{"compound": "ordered TiS0.5Se1.5", "space_group": "P-1, #2", "method": "r2SCAN+rVV10", "formation energy [eV atom⁻¹]": -1.4}
{"compound": "Ga2BaO4", "space_group": "Ama2, #40", "method": "DFT-r2SCAN", "formation energy [eV atom⁻¹]": -2.4}
{"compound": "SnGaYMg", "space_group": "Pmmm, #47", "method": "DFT (LDA)", "remark": "doubtful: it includes the strain energy of another functional's geometry", "formation energy [eV atom⁻¹]": -0.5}
{"compound": "Hg4CsP2As", "space_group": "P4/mmm, #123", "method": "DFT-PBEsol", "formation energy [eV atom⁻¹]": 0.0}
{"compound": "La2MgCa", "space_group": "Pmm2, #25", "method": "DFT (LDA)", "formation energy [eV atom⁻¹]": 0.0}
{"compound": "Zr2InScB4", "space_group": "Cmmm, #65", "method": "MACE-MPA-0 (machine-learned potential)", "formation energy [eV atom⁻¹]": 0.1}
{"compound": "Fe2SrO6", "space_group": "P-31m, #162", "method": "DFT-HSE06", "remark": "not the ground state", "formation energy [eV atom⁻¹]": -1.4}
{"compound": "ordered In0.25Ga0.75As0.25Sb0.75", "space_group": "P3m1, #156", "method": "DFT (LDA)", "formation energy [eV atom⁻¹]": -0.1}